First-principles data

Within r2SCAN+rVV10, Rb7Ce3GdMnS12 (space group C2, #5) is found to have a density of 3.97 g/cm³, an energy above competing phases of 37 meV/atom and a cohesive energy of 4.43 eV/atom.
Within r2SCAN+rVV10, ordered IrAs0.5P1.5 (space group P21, #4) is found to have a density of 9.72 g/cm³, an energy above competing phases of 47 meV/atom and a cohesive energy of 5.54 eV/atom.
GaTi2Nb3O13 (space group P2/m, #10) was studied in r2SCAN, where its density equals 4.44 g/cm³, its energy above competing phases equals 32 meV/atom and its cohesive energy equals 6.49 eV/atom.
Within r2SCAN, Th2MoO4(AsO4)2 (space group C2/c, #15) is found to have a density of 5.08 g/cm³, an energy above competing phases of 14 meV/atom and a cohesive energy of 5.90 eV/atom.
Within r2SCAN, Zr6Sn2C5 (space group P-3m1, #164) is found to have a density of 6.90 g/cm³, an energy above competing phases of 22 meV/atom, a cohesive energy of 6.94 eV/atom and a states at Fermi level of 0.18 per eV per atom.
Li3Zr2Ir4Te12 (space group P2/m, #10) was studied in r2SCAN+D4, where its density equals 7.83 g/cm³, its energy above competing phases equals 76 meV/atom and its states at Fermi level equals 0.21 per eV per atom.
Rb2MgAlGe2 (space group Pccm, #49) was studied in r2SCAN, where its density equals 3.49 g/cm³, its energy above competing phases equals 27 meV/atom, its cohesive energy equals 2.65 eV/atom and its states at Fermi level equals 0.48 per eV per atom.
Within r2SCAN+D4, SbTe3 (space group Cmcm, #63) is found to have a density of 6.68 g/cm³, an energy above competing phases of 153 meV/atom and a states at Fermi level of 0.54 per eV per atom.